GGA-PBEsol run on Ga3PAs2 (space group Imm2), neutral P interstitial, 30-atom supercell, referenced to the pure elements finished: formation energy = 2.96 eV